DFT results

- rubidium calcium tantalum oxide (Rb3Ca2TaO6) [C2/m, no. 12]: DFT-r2SCAN density 5.31 g/cm³, energy above competing phases 35 meV/atom, cohesive energy 5.25 eV/atom
- Pd3Se4 [Fd-3m]: DFT-r2SCAN bulk modulus 96 GPa
- IrPd21Ge8Te6 [Cm, no. 8], (001)-oriented surface, slab: large: BEEF-vdW, on RPBE's structures adsorption energy of H by BEEF-vdW -0.17 eV, adsorption energy of S by BEEF-vdW -0.60 eV, adsorption energy of H less that of S by BEEF-vdW 0.43 eV
- strontium oxide (Sr32O31) [P2/m, no. 10]: DFT-r2SCAN net magnetic moment 0.00 μB per atom
- CsRb3InHf2ZrSbO12 [P3m1]: DFT-PBEsol bulk modulus 143 GPa
- zirconium rhodium nitride (Zr2Rh2N) [P-3m1, no. 164]: DFT-r2SCAN formation energy -0.93 eV per atom
- Zr3Pt10Au2 [P3m1]: DFT-PBEsol bulk modulus 239 GPa
- CaTh(PO4)2 (calcium thorium phosphate) [Pc, no. 7]: DFT-r2SCAN calculated band gap 5.05 eV